Simulation summary

## Au₅Ta [C2/m], (100)-oriented surface, 6.0 Å slab
DFT-LDA results
electronic density of states near the Fermi level (within about 0.2 eV): 0.500 states/eV per atom